r²SCAN+rVV10 gives Pb2OS [P4/nmm] a ΔHf of -0.91 eV atom⁻¹.